Simulation summary

We ran MACE-MPA-0 (machine-learned potential) on the NaCl-type lutetium monobismuthide(001) surface (15.6 Å film) and found that its γ_surf is 0.44 J m-2.